Simulation summary

r2SCAN on HSE06 geometries gives Mg on Si's site in 4H-SiC in P63mc (4H polytype, charge -1, spin 1/2, on the quasi-cubic site of Si, about Cs symmetry, nucleus: C with 4 Si at 1.88 to 1.90 Å, 2.88 Å from the atom with the most spin, mean of 2 alike) (remark: in a test radical the isotropic part was over 25% off the all-electron value) a ¹³C Fermi contact term a of 15.4 MHz and a b(¹³C) (where A∥ = a + 2b) of 7.27 MHz.